Calculated properties

crystal & symmetry & case & method & E$_{vac}$ − E$_{CBM}$ [eV] \\
\hline
GaAlO$_3$ & R-3, No. 148 & (11-20) surface, thickness t = 7.4 Å & GGA-PBE & 4.82 \\